AM05 gives Fe3Ga2Al (space group P4/mmm) a volume of 12 Å³/atom. r2SCAN predicts that BaCuGa (space group P-6m2) (remark: without LO-TO splitting) has a top optical phonon of 159 cm-1.